DFT results

At the HSE06-D3(BJ)//r2SCAN+rVV10 level, the etch step (*Ge)(*GeF)GeF2 + H2O(g) → (*Ge)GeF2(OH) + *GeHF (H2O breaking the Ge-Ge chain bond; once the site has reacted with 1 F2) on (110)-oriented germanium in which every top surface atom carries one F atom (1.36 nm² cell) (remark: its k-points omit Γ, so the gap may be too wide) shows a computed energy gap E<sub>g</sub> of the thin slab with its surface states prior to the reaction of 2.37 eV, a vacuum-referenced highest occupied eigenvalue of the slab prior to the step of -7.92 eV, a position of the slab's lowest empty level prior to reaction, with the vacuum level set to zero of -5.55 eV, a computed electronic gap of the thin slab model at the TS geometry, counting surface states of 2.27 eV and a computed E<sub>g</sub> of the thin slab with adsorbed products, surface states included of 2.39 eV.